First-principles data

With DFT-r2SCAN, we obtain for Cu3NiO6 in Cmmm (remark: the magnetic order is undecided) a net magnetic moment μ of 0.22 Bohr magnetons per atom.

With DFT-r2SCAN, we obtain for Ag2MnSnS4 in I-4 a highest longitudinal piezoelectric charge constant of 8.8 pC/N, an e$_{33}$,max of 0.34 C m⁻², a largest transverse piezoelectric stress coefficient e$_{31}$,f of a film clamped in plane of 0.39 C m⁻², a hydrostatic piezoelectric coefficient d$_{h}$ of 0.0 pC/N and a max. piezoelectric shear coefficient d$_{shear}$ of 18.2 pC/N.